[HSE06 (partly with r2SCAN force constants) + T-matrix and Boltzmann transport] 3C-SiC [#216], substitutional Te impurity at the C site (Te(C)), defect charge +1, spin moment 1 μ_B, 1×10²⁰ defects per cm³, phonon-electron scattering not included (remark: the same calculation in r2SCAN missed its lab check on dopants that give free carriers; leaves out scattering by the defect's spin or reorientation; may not be converged in the phonon mesh): phonon thermal conductivity at 300 K with the defect's mass mismatch but unchanged force constants = 193 W m-1 K-1
[LAK] hexagonal La₇Pt₃ [#186], DFT-r2SCAN optimised crystal structure: ballistic conductance per unit area across the (0001) plane = 0.262 ×10¹⁵ S/m², ballistic conductance per unit area across the (101̄0) plane = 0.209 ×10¹⁵ S/m², ballistic conductance per unit area across the (112̄0) plane = 0.213 ×10¹⁵ S/m², ballistic conductance per unit area across the (101̄1) plane = 0.241 ×10¹⁵ S/m²
[r²SCAN] cubic Nb [#229], glide on (110) with slip vector 1/2[11̄1], biaxially compressed by 2% in the plane: slip vector magnitude = 2.804 Å
[LAK on r2SCAN geometries] amorphous Ga-Zn mixed oxide with a molar Ga-to-Zn ratio of 2:1, interstitial H (charge 0; as H on metal; nearest metals Zn at 1.7 Å, Zn at 1.8 Å, Zn at 2.1 Å, Ga at 3.3 Å and Ga at 3.5 Å) (remark: not checked against measurements; a learned potential made the glass; this form is never the stable one in HSE06): overall ESR hyperfine broadening from In, Ga and H nuclei (standard deviation σ) = 7.7 mT, standard deviation of the complete electron paramagnetic resonance line shape from hyperfine coupling to all indium, gallium and hydrogen nuclei but the single largest contributor = 1.1 mT, normalized participation ratio of the spin density (~170-atom cell) = 0.049
[RPBE//r2SCAN+rVV10] bare (111) facet of bixbyite-structured Y₂O₃, reaction Y* + ZrCl4(g) → [1 Zr in Y's place, with 1 Cl adsorbed]* + YCl3(g) at a top Y atom (originally bonded to 5 O), periodic surface cell, 1.94 nm² in area (remark: not checked against measurements): conversion reaction energy = -1.56 eV
[HSE06 + Boltzmann transport with a constant mean free path] monoclinic SrAs₃ [#12], r2SCAN-relaxed structure, c < b < a (remark: not checked against measurements; without dispersion, so weakly bound layers or chains may lie too far apart; its Fermi surface is small, so slight doping could change this greatly; this method found a gap on its coarse mesh, which may be false): transverse orbital magnetoresistance Δρ/ρ at Bλ = 100 T nm (averaged over three axes) = 15 %, transverse orbital magnetoresistance Δρ/ρ at Bλ = 1000 T nm (averaged over three axes) = 510 %, relative resistivity change from orbital motion in a longitudinal magnetic field, averaged over three axes at Bℓ = 100 T nm = 4.7 %, relative resistivity change from orbital motion in a longitudinal magnetic field, averaged over three axes at Bℓ = 1000 T nm = 21 %
[HSE] rhombohedral Sb₂Te₃, substitutional N impurity at the Te site (N(Te)), substitutional on Wyckoff site 6c, surrounded by 3 antimony atoms at a mean 3.00 Å, atoms taken from and returned to the pure elements (remark: an unsure finite-size correction; not checked against measurements): midgap formation energy = 2.15 eV, thermodynamically stable charge state at E_F = E_VBM + E_g/2 = -1 e, energy of formation for net charge -1 with the electron chemical potential at the VBM = 2.37 eV
[PBEsol on r2SCAN+rVV10 geometries] wurtzite Al₀.₆₇Sc₀.₃₃N(0001) film sandwiched between two Al(111) electrodes under short-circuit boundary conditions, 8 cation planes thick, ordered alloy with zigzag chains of the rarer cation, fcc Al strained to fit the film, abrupt single-domain model, with 1/3 N added for each outermost cation at its top interface, polarized away from the top interface (remark: not checked against measurements; an electrode reconstructed): out-of-plane electric field in the film (negative when opposite to the polarization) = 1.5 MV/cm
[LAK on r2SCAN geometries] La-substituted ZnO (P63mc, Zn-site dopant fraction 2.78%, dopant concentration 1.2×10²¹ cm⁻³), neutral dopants arranged periodically, fixed undoped r2SCAN cell, without spin-orbit interaction (remark: not checked against measurements): Fermi level relative to the conduction band minimum = 1.144 eV
[transition-state theory on ωB97M-V//r2SCAN+rVV10] amorphous Al₂O₃ with 7.2 OH per 100 Å² of surface, butylphosphonic acid adsorbed, 1.11 nm² of surface per supercell (remark: not checked against measurements; one patch of a glass that a learned potential made; the slab has a lower form): activation energy of non-dissociative desorption at 250 °C (Arrhenius) = 2.52 eV, log10 of the molecular desorption rate constant in s⁻¹ at 150 °C = -7.9, log10 of the molecular desorption rate constant in s⁻¹ at 250 °C = -2.1, log10 of the molecular desorption rate constant in s⁻¹ at 350 °C = 1.8, log10 of the molecular desorption rate constant in s⁻¹ at 450 °C = 4.6
[PBEsol + Boltzmann transport with a constant mean free path] Chevrel-phase YMo₆S₈, DFT-r2SCAN optimised crystal structure (remark: the same calculation in r2SCAN missed its lab check; so anisotropic that a polycrystal's value can lie far from the mean): apparent charge-carrier density from the modulus of the mean Hall constant at 295 K = 0.337 ×10²² cm⁻³, 295 K Hall mobility per nm of MFP = 3.91 cm2/V·s
[GGA-PBEsol] cubic Cu [#225], O adatom on the (111) surface, unreconstructed vicinal (332), close-packed B-type steps (triangular microfacet), terrace width 11.7 Å, one O per 7.6 Å of step length, O at a step site bound to 1 step-edge Cu: vertical distance above the unrelaxed step edge = 1.30 Å, lateral distance from the unrelaxed step edge (positive towards the lower terrace) = 0.80 Å, minimum O-Cu distance = 1.69 Å
[harmonic transition-state theory on r2SCAN+rVV10//rev-vdW-DF2] elementary step acac* + O* → CH₃C(O)CC(CH₃)O* + OH* on the (211) surface of iridium, acac: acetylacetonate (remark: the same calculation in rev-vdW-DF2 missed its lab check on barriers; a much lower path may exist): log10 of the forward rate coefficient in s⁻¹ per surface site at 200 °C, for unit coverages of the reactants = -7.7, log10 of the forward rate coefficient in s⁻¹ per surface site at 300 °C, for unit coverages of the reactants = -4.1, log10 of the forward rate coefficient in s⁻¹ per surface site at 400 °C, for unit coverages of the reactants = -1.6, log10 of the reverse reaction rate per site in s⁻¹ at unit coverages and 300 °C = -5.3
[r2SCAN+rVV10] F-terminated α-quartz SiO₂(0001) (9.7 F/nm²), etch step (*O)2SiF2 + HF(g) → (*O)SiF3 + *OH (HF breaking the Si-O back bond), simulation box with 1.44 nm² in-plane area: newly formed Si–F bond distance in the product state = 1.56 Å, newly formed O–H bond distance in the product state = 0.96 Å
[ωB97X-D3(BJ)] gas-phase proton-transfer reaction MoO₂Cl₂ + N₂H₄ → MoO₂(NH₂NH)Cl + HCl: change in entropy from reactants to products at 298 K and 1 bar = -15.8 J/(mol K), change in zero-point energy on reaction = -11.7 kJ/mol
[r2SCAN+rVV10] the Wulff shape of polar orthorhombic (Pca21) ZrO2, polar axis c, with water at a chemical potential of -1.5 eV from a free molecule's energy at 0 K, built from the faces (001), (010), (011), (100), (101), (110), (111) (remark: not checked against measurements): area share of the (111) faces = 53 %, area share of the (100) faces = 11 %, area share of the (010) faces = 5 %, area share of the (001) faces = 8 %, area share of the (110) faces = 13 %, area share of the (011) faces = 5 %
[TASK] vacant O site with 2 additional H near the a-SiO₂/a-InGaZnO₄ interface (model #2), 1.8 Å deep in a-SiO₂, measured from interface 2 (remark: one site in one model; the same calculation in HSE06 missed its lab check): +2/0 trap level above the valence band edge of amorphous InGaZnO₄ = 2.04 eV
[r²SCAN] InGaZnO₄ in the amorphous state, Zn atom (bonded to 4 O; 3.14 Å from the defect) at interstitial H (charge -1; as a hydroxyl; nearest metals Zn at 2.5 Å, Ga at 2.7 Å, Zn at 2.7 Å, In at 2.8 Å and Zn at 2.8 Å) (remark: such values missed their lab check; a learned potential made the glass; metals trap two of the electrons, and in HSE06 such forms are almost never as stable as charge +1; includes a lasting rearrangement of the glass): ⁶⁷Zn quadrupolar coupling constant C_Q = 19.4 MHz, quadrupolar asymmetry parameter η_Q = 0.45
[r2SCAN+rVV10] amorphous Si2N2O, reaction Si-N + H2 → Si-H + H-N of one molecule with one Si-N bond, at one 1.77 Å bond picked for a low transition state, with the attacked Si bonded to 4 N, and the leaving N to 3 Si at angles of 120° and 132° to the bond (remark: a learned potential made the glass): calculated zone-centre energy gap of the cell prior to the molecule's arrival = 4.11 eV, calculated zone-centre energy gap of the cell before the neighbouring molecule reacts = 4.14 eV, calculated E_g(Γ) of the product cell = 3.99 eV
[RPBE//rev-vdW-DF2] AlCl₂I* on Al-terminated θ-CuAl₂(001) (remark: the same calculation in rev-vdW-DF2 missed its lab check): adsorption energy (negative values indicate binding) = -1.23 eV, formation energy relative to Al(s), HCl(g), HI(g) and H₂(g) = -4.04 eV
[PBE0-D3(BJ)//ωB97X-D3(BJ)] the gas-phase dissociative ionization e⁻ + RuO2I → RuO2⁺ + I + 2 e⁻ (remark: not checked against measurements; includes a large, rough spin-orbit shift): thermodynamic threshold energy at 0 K = 12.25 eV
[ωB97M-V/SMD//B3LYP-D4] aqueous cleavage of the Si-C bond of Si(OH)3-CH2SiH3 (a cluster model of SiC or SiCO) by OH⁻ with N(CH3)4⁺, microsolvated by 3 additional H2O, c(preassociated etchant) = 1 mol/L, associative path (remark: this method missed its lab check): reactant complex (RC) electronic energy relative to infinitely separated reactants = -87.0 kJ/mol, electronic energy of transition state 1 (silicon–oxygen bond formation) referenced to the infinitely separated reactants = -28.5 kJ/mol, electronic energy of the adduct intermediate relative to the separated reactants = -59.1 kJ/mol, electronic energy of TS2 (Si-C bond cleavage and H transfer) relative to the separated reactants = 14.4 kJ/mol, ΔE_elec of the product complex vs. separated reactants = -158.9 kJ/mol
[HSE] cubic InP [#216], N interstitial (Nᵢ) (remark: a lower state may be missing; this method missed its lab check): maximum stable charge state, q_max = 1 e, lowest stable charge state q = 0.00 e
[r2SCAN+rVV10] unsupported (101) nanosheet comprising 8 cationic layers of orthorhombic Pca21-Hf₀.₅Zr₀.₅O₂, spontaneous polarization along c, Hf/Zr/Hf/Zr plane sequence, top and bottom surfaces each with 3 H₂O added per 37 Å² (remark: not checked against measurements; it may have no barrier to the lower form; only metastable): mean M–(μ_3-O) bond distance on the face with negative bound charge = 2.10 Å, mean net atomic charge from Bader analysis for oxygen bonded to 3 cations on the face at the negative end of the polarisation = -1.31 e, avg. OH–cation bond length (OH bound to 1 cation, negative polar face) = 2.06 Å, avg. Bader partial charge of OH (bound to 1 cation, negative polar surface) = -0.66 e, mean distance from OH to its 2 neighboring cations at the surface with negative polarization charge = 2.16 Å, Bader charge averaged over OH species bonded to 2 cations at the surface with negative bound charge = -0.69 e